DFT results

sodium barium tin oxide Na2Ba2SnO5 (P-4m2) / r²SCAN / ρ_calc 5.34 g/cm^3 / atomisation energy per atom 4.50 eV atom⁻¹
cobalt scandium fluoride CoScF6 (C2) / r2SCAN+U / net magnetic moment μ 0.0 μB per atom
strontium manganese copper arsenide Sr3Mn2Cu2As4 (Immm) / r²SCAN / E_f -0.8 eV atom⁻¹
InEuGeH (P3m1) / r²SCAN / largest atomic magnetic moment 6.74 μB / magnetization 0.98 T / Fermi-level spin polarization magnitude 85 % / magnetic energy difference ΔE = E_other − EFM (lowest-energy other order) 5 meV per magnetic atom
cubic double perovskite TaScBa2O6 / r²SCAN / ρ_calc 7.09 g/cm^3 / energy above the convex hull of competing phases -104 meV per atom / atomisation energy per atom 6.79 eV atom⁻¹
CaB2C6 (F222) / r²SCAN / net magnetic moment μ 0.0 μB per atom
cesium calcium yttrium bromide Cs2CaYBr6 (P-6m2) / r2SCAN+rVV10 / net magnetic moment μ 0.0 μB per atom
radium bismuth oxide RaBiO3 (Fm-3m) / r²SCAN / net magnetic moment μ 0.0 μB per atom
radium actinium tantalum oxide Ra2AcTaO6 (C2/m) / r²SCAN / calculated band gap Eg 4.0 eV
H3OCl5 (Cm) / r2SCAN+D4 / net magnetic moment μ 0.0 μB per atom
titanium tantalum gallium carbide TiTaGaC (R3m) / r²SCAN / bulk modulus B0 177 GPa
Na2Zn(SeO4)2·2H2O (P-1) / HSE / calculated minimum direct band gap 5.68 eV
HP-KB3O5 / r2SCAN+rVV10 / ρ_calc 2.77 g/cm^3 / energy above the convex hull of competing phases -8 meV per atom / atomisation energy per atom 6.41 eV atom⁻¹
calcium magnesium nitride CaMg2N2 (P-3m1) / r²SCAN / atomic volume 13 Å³ per atom
FeV3S6 (P6322) / r²SCAN / calculated band gap Eg 0.0 eV
calcium beryllium nitride CaBe2N2 (P-3m1) / GGA-PBE / net magnetic moment μ 0.0 μB per atom
RuHgBr2F4 (C2/m) / r2SCAN+rVV10 / atomic volume 18 Å³ per atom
Lu3BO6 (Cmc2_1) / PBE0 / calculated minimum direct band gap 7.08 eV / ρ_calc 9.08 g/cm^3 / energy above the convex hull of competing phases 77 meV per atom
Co2BO4 (Imma) / r2SCAN+U / E_f -1.5 eV atom⁻¹
intermetallic NaPt2Ga (P6_3/mmc), no spin / r²SCAN / E_f -0.4 eV atom⁻¹
chalcopyrite AlCuS2 / r2SCAN+rVV10 / net magnetic moment μ 0.0 μB per atom
TcMnI2Br4 (P1) / r2SCAN+U / E_f -0.7 eV atom⁻¹
CrSi2-type WAl2 (P6222) / r²SCAN / E_f 0.0 eV atom⁻¹
lead titanium fluoride PbTiF6 (R-3m) / r²SCAN / E_f -3.3 eV atom⁻¹